At the r2SCAN meta-GGA level, the Ca$_{\mathrm{Ga}}$–Ga$_{\mathrm{i}}$ pair in hexagonal gallium mononitride (charge state +2) shows a Ga Bader charge (one atom, 1.1 Å from the defect center) of 1.54 e, a N Bader charge (mean of 2 atoms, 1.8 Å from defect centre) of -1.63 e, a N Bader charge (one atom, 2.4 Å from the defect center) of -1.64 e, a N Bader charge (one atom, 2.5 Å from the defect center) of -1.59 e, a Ga Bader charge (mean of 2 atoms, 3.0 Å from defect centre) of 1.56 e and a N Bader charge (one atom, 3.1 Å from the defect center) of -1.67 e.
At the r²SCAN on r²SCAN+rVV10 geometries level, a surface Ga atom (bonded to 3 O, and to O of the adsorbate; 0.1 Å below the adsorbate-free surface's top heavy atom) beside intact adsorbed acetylacetone (enol) on bare β-Ga2O3(010) (coverage 0.73 per nm²) (remark: the surface is metastable, as it has a lower form; at best metastable, as a reacted form is lower; a bond of the surface opens) shows a net Bader charge of the gallium atom in the ground state of 1.91 e and a Bader atomic charge q(Ga) in the core-hole final state, hole charge counted of 2.31 e.
At the r2SCAN meta-GGA level, the Mg$_{\mathrm{Ga}}$–O$_{\mathrm{P}}$ pair in 3C-gallium monophosphide (charge state 0) shows a Ga Bader charge (mean of 3 atoms, 2.6 Å from defect centre) of 0.94 e, a P Bader charge (mean of 3 atoms, 3.2 Å from defect centre) of -1.02 e, a P Bader charge (mean of 5 atoms, 3.9 Å from defect centre) of -0.81 e, a Ga Bader charge (mean of 2 atoms, 4.1 Å from defect centre) of 0.79 e and a P Bader charge (mean of 3 atoms, 4.5 Å from defect centre) of -0.80 e.
According to r2SCAN meta-GGA, Ga on As's site next to Se on As's site in zinc-blende GaAs [F-43m] (charge -1, atom: Ga with 4 Ga at 2.35 to 2.37 Å, part of the defect) has a net Bader charge on Ga in the ground state of -0.05 e and a change in Ga Bader charge relative to the perfect crystal of -0.72 e.